Computed values

Compound; System; Theory; Remark; Result
4H-carborundum; substitutional Ni on the Si site, 4H polytype, hexagonal (h) Si site, charge -1, 3 unpaired electrons, no free-carrier scattering, 1e20 defects/cm³; HSE06 (partly with r2SCAN force constants) + T-matrix and Boltzmann transport; "the same calculation in r2SCAN missed its lab check on dopants that give free carriers; the defect's scattering is probably a little low; leaves out scattering by the defect's spin or reorientation; from a small supercell, whose images affect the defect strongly"; "κ_lat perpendicular to c at 300 K 244 W m-1 K-1; lattice thermal conductivity along the c axis at 300 K 215 W m-1 K-1"
Ru(CH2CHCHCH2)(PhEt) adsorbed on Ru(10-15); PhEt: ethylbenzene; rev-vdW-DF2; -; "zero-point energy change on adsorption (ΔZPE) -0.17 eV; net QTAIM charge on the adsorbate -0.54 e; Δφ on adsorption at 1.69 nm² per adsorbate -0.80 eV; highest harmonic wavenumber of the adsorbate 3092 cm^-1"
aluminium nitride; substitutional B on the Al site neighboring a missing N atom, in its lowest form at each charge; DD-r2SCAN; not checked against measurements; "relaxation volume (charge state +1, electron reservoir at the VBM) -8.3 Å3; ΔV_rel (q = +1, EF = EC) -1.3 Å3; dE_f/dε_∥ ((001) biaxial strain, tension positive, charge state +1, EF = E_VBM) 221 meV/%; lowest slope of formation energy vs. tensile strain among defect orientations, uniaxial stress along [100], charge +1, Fermi level at the valence band maximum 36 meV/%; max. dE_f/dε over orientations (uniaxial stress ∥ [100], tensile ε > 0, q = +1, EF = E_VBM) 164 meV/%"
Si dangling bond (backed by two Si and one O) with As in place of the Si near the interface of HfO2/SiO2 on Si(001); 0.6 Å into the Si from interface 1, the upper (001) face of Si against SiO2; HSE06 hybrid DFT; one site in one model; "net spin magnetic moment in charge state -1 1 μB; distance from the As atom to its nearest bonded neighbor, Si, in the -1 charge state 2.35 Å; IAO partial charge on As (charge state -1) -0.05 e; largest local magnetic moment by Hirshfeld analysis, on As, charge state -1 0.63 μB"